DFT results

We ran DFT-r2SCAN on Fe substituting for Si in Co2Si (space group Pnma) (1 in 8) and found that its lattice constant a is 4.840 Å, its lattice constant b is 3.729 Å, its lattice constant c is 6.995 Å, its mean distance from the doped site to its 10 nearest neighbours is 2.435 Å and its change in volume per atom is 0.800 %.

When a W atom occupying a La lattice site (W_La) in T′-CuLa₂O₄ (space group I4/mmm) (1/10 substitution) is calculated with DFT-PBEsol, the lattice constant a is 3.965 Å, the lattice constant c is 12.06 Å, the mean distance from the doped site to its 4 nearest neighbours is 1.930 Å and the change in volume per atom is -3.350 %.

When a Na atom occupying an Al lattice site (Na_Al) in purple gold (Al₂Au) (doped with 6.25% sodium) is calculated with DFT-r2SCAN, the lattice constant a is 6.048 Å, the mean distance from the doped site to its 4 nearest neighbours is 2.720 Å and the change in volume per atom is 1.917 %.

We ran DFT-r2SCAN on a Sb atom occupying a Cu lattice site (Sb_Cu) in wurtz-stannite HgCu₂SiS₄ (1/8 substitution) and found that its lattice constant a is 7.589 Å, its lattice constant b is 6.514 Å, its lattice constant c is 6.498 Å and its change in volume per atom is 4.432 %.